r2SCAN run on amorphous InGaZnO4 (cooled at 270 K/ps), O atom (bonded to 2 In and 2 Zn; 3.25 Å from the defect) at an O vacancy holding two H (charge +2; as one H on metal and a hydroxyl; the missing O was bonded to 2 In and 2 Zn; nearest metals Zn at 1.7 Å, Zn at 1.9 Å, In at 2.9 Å, In at 3.4 Å and Ga at 3.5 Å) (remark: such values missed their lab check; a learned potential made the glass; includes a lasting rearrangement of the glass) finished: ¹⁷O quadrupole coupling constant (C_Q) = -0.93 MHz, quadrupolar asymmetry parameter η_Q = 0.60
r2SCAN+rVV10 run on bare C54-TiSi2(001), reaction Hf(OiPr)4 → Hf(OiPr)3* + OiPr* (with further changes of bonds; Hf(OiPr)4 = tetraisopropoxohafnium), 1.57 nm² cell (remark: this method missed its lab check on barriers; a higher saddle may lie on the way; a lower path may exist; other bonds change too; the slab has a lower form) finished: energy of the transition state with respect to the separated reactants = -3.35 eV
PBEsol run on cubic boron arsenide (space group F-43m), magnesium interstitial, net charge +2 e (remark: from a small supercell, whose images affect the defect strongly) finished: Mg–B distance to the 4 nearest B neighbors = 2.17 Å, Mg–B bond-stretching force constant (4 nearest B neighbours) = 6.5 eV/Å², Mg–As distance to the 6 nearest As neighbors = 2.51 Å, Mg–As bond-stretching force constant (6 nearest As neighbours) = 5.6 eV/Å²
LC-ωPBE-D3(BJ)/SMD//B3LYP-D4 run on the aqueous cleavage of the Si-O bond of SiH3-OSiH3 (a cluster model of hydrogen silsesquioxane) by HF with H3O⁺, 3 further explicit waters, etchant at 1 mol/L, its parts already together, associative path (remark: this method missed its lab check) finished: Gibbs energy of activation at 25 °C taken as the largest increase from the reactants or any preceding minimum = 55.8 kJ mol⁻¹, per-bond log10 TST rate (rate in s⁻¹) for 1 M preassociated etchant at T = 25 °C = 3.0